Calculated properties

formula; symmetry; functional; result
CrP; P-6m2; r2SCAN meta-GGA; "electrons per atom (filled shells, Cr 3d) 5.5; band centre from the Fermi level (filled shells, Cr 3d) -2.50 eV; electrons per atom (filled shells, P 3p) 3.4; band centre from the Fermi level (filled shells, P 3p) -4.81 eV"
Sr2Y2Bi2P; I4/mmm; r²SCAN+rVV10; bulk modulus 46 GPa